Simulation summary

AlN(0001) with 75% F coverage relative to the top-layer Al sites, surface Al atom (bonded to 3 N; 1.9 Å below the adsorbate-free surface's top heavy atom) beside intact adsorbed InMe3, coverage 1.00 × 10¹⁴ cm⁻²
functional: r2SCAN ΔSCF on r2SCAN+rVV10 geometries
remark: its lab check passed, but had no case like this; the slab has an unscreened polarization field; partly dissociated, with a bond stretched by over 18%; at best metastable, as a reacted form is lower; a bond of the surface opens
final-state relaxation term in BE(Al 2p3/2) − BE(substrate Al 2p3/2): 0.03 eV